Calculated properties

When La2Pd2PAsO2 (No. 99) is calculated with optPBE-vdW, the V/N is 19 Å³/atom.

When LiNi2Si (No. 225) is calculated with HSE12s+SOC, the density of electronic states g(E) within roughly 0.2 eV on either side of the Fermi level is 0.395 states/eV per atom and the mean Fermi speed is 7.424 10⁵ m/s.

We ran LDA on Cu2GaAl2 (P-3m1) and found that its computed band gap is 0.0 eV.

When tau-MnAl (No. 123) ((110)-plane biaxial strain: -0.8%) is calculated with SCAN, the V/N is 13 Å³/atom.

When HfNiP (No. 187) ((0001)-plane biaxial strain: +1.2%) is calculated with r2SCAN (remark: without LO-TO splitting), the top zone-centre optical mode is 421 cm^-1.

We ran r2SCAN on YGa2AlN4 (No. 25) and found that its formation enthalpy is -1.0 eV/atom.

When TiFe4Au (F-43m) is calculated with MACE-MPA-0 (machine-learned potential), the Hill shear modulus is 73.14 GPa, the aggregate Young's modulus Y (VRH) is 188.6 GPa, the elastic modulus C11 is 237.1 GPa, the elastic modulus C12 is 105.2 GPa, the elastic modulus C44 is 78.37 GPa and the maximum phonon frequency at Γ (simulation cell) is 229.4 cm^-1.

We ran r2SCAN on ZrRh2Ag (No. 123) and found that its formation enthalpy is -0.5 eV/atom.

When AlNi4Sb (F-43m) is calculated with r2SCAN, the formation enthalpy is -0.1 eV/atom.

We ran r2SCAN on MgHfPtZn (No. 216) and found that its a is 6.463 Å, its D_calc is 11.40 g/cm³, its mean NN distance is 2.799 Å, its minimum first-shell coordination distance d_min of Hf is 2.799 Å and its maximum first-shell Hf–neighbour separation r_max is 2.799 Å.

We ran r2SCAN+D3(BJ) on TiV2SnS8 (No. 10) and found that its average distance from V to its 6 nearest neighbors is 2.396 Å.

When YMnNiGe2 (F222) is calculated with LDA, the magnetic moment is 0.2 μ_B/atom.

We ran r2SCAN+SOC on CdPbSe2 (No. 26) and found that its V/N is 33 Å³/atom.

We ran MACE-MPA-0+D3(BJ) (machine-learned potential) on SrCa2Se3 (No. 164) (remark: without LO-TO splitting) and found that its top zone-centre optical mode is 254 cm^-1.

When Cd2MgZn3S6 (P1) is calculated with LDA (remark: doubtful: it includes the strain energy of another functional's geometry), the formation enthalpy is -1.0 eV/atom.

When MgIn2Se4 (No. 111) is calculated with PBEsol+D3(BJ), the formation enthalpy is -0.7 eV/atom.

We ran HSE06 on Mo2Si (I4/mcm) and found that its density of electronic states g(E) within roughly 0.2 eV on either side of the Fermi level is 0.559 states/eV per atom.

When Cd7Se3Te4 (No. 160) is calculated with r2SCAN, the D_calc is 5.613 g/cm³, the mean NN distance is 2.729 Å, the a is 4.511 Å, the c-axis length is 77.27 Å and the ⟨d⟩ from the Cd site to its 4 NNs is 2.764 Å.

When K6OSI2 (No. 225) is calculated with PBEsol, the bulk modulus is 17 GPa.

We ran rVV10 on In2Sb2Te5Se (No. 6) and found that its D_calc is 6.129 g/cm³, its mean NN distance is 2.970 Å, its a is 7.483 Å, its unit-cell parameter b is 4.340 Å, its c-axis length is 10.25 Å and its conventional unit cell angle β is 104.5 degrees.

We ran PBEsol on GaBNP (P3m1) (-1.2% biaxial strain in the (0001) plane) (remark: without LO-TO splitting) and found that its top zone-centre optical mode is 896 cm^-1.

When CdHOBr (No. 186) ((0001)-plane biaxial strain: +3%) is calculated with AM05, the direction-averaged optical dielectric constant is 4.261, the direction-averaged n(0) is 2.064 and the refractive index difference ne − no is -0.077.

We ran PBEsol on BaNbNO2 (No. 99) and found that its formation enthalpy is -2.4 eV/atom.

When AlNbO4 (No. 30) (uniaxial [100] strain of +0.8%) is calculated with SevenNet-0 (machine-learned potential), the lowest zone-centre optic mode frequency (negative when imaginary) is 119.2 cm^-1.